Computed values

Sr₂LaWO₆ [P1̄] by r2SCAN+U → C11 189 GPa, C12 112 GPa, C13 87.9 GPa, C22 205 GPa, C23 86.4 GPa, C33 200 GPa
Cs3In3(PO4)4 [C2/c] by DFT (r2SCAN) → C44 20.4 GPa, C55 28.4 GPa, C66 26.9 GPa, C15 7.8 GPa, C25 -0.6 GPa, C35 2.1 GPa